Computed values

Formula; Case; Theory; Remark; Lower bound on the base-10 logarithm of the uptake rate on Ru(0001) relative to SiOCH at 250 °C; Lower bound on the base-10 logarithm of the uptake rate on Ru(0001) relative to SiOCH at 350 °C; Maximum log10 ratio of uptake rates, Ru(0001) over SiOCH, at 250 °C (upper bound); Maximum log10 ratio of uptake rates, Ru(0001) over SiOCH, at 350 °C (upper bound)
bare Ru(0001) vs. methylated a-SiO2 as a SiOCH model (2.8 nm⁻² Si-CH3, 1.4 nm⁻² OH); "initial uptake of tricarbonyl(trimethylenemethane)ruthenium after the inhibitor benzenethiol (100 Pa; a full layer wherever it stays), precursor at 10 Pa"; transition-state theory on optB88-vdW//r2SCAN+rVV10 (no better than guessing on published processes); "r2SCAN+rVV10 missed its lab check on sticking probabilities; first steps on ideal surfaces, not a film's selectivity; one patch of a glass that a learned potential made; the limits are for a further step that takes 1 s or no time; the slab may have a lower form; this approach missed its lab check on selectivity; uptake on Ru(0001) is rough; uptake on SiOCH may be too low"; -0.1; -0.3; 1.5; 3.3